Formula  Symmetry  Theory  Volume [Å³ per atom]
Ge$_{2}$O$_{12}$Sr$_{4}$TiZr  P3$_{2}$21  r2SCAN  12.0
HfSe$_{4}$Zr  Pmc2$_{1}$  r2SCAN+rVV10  25.8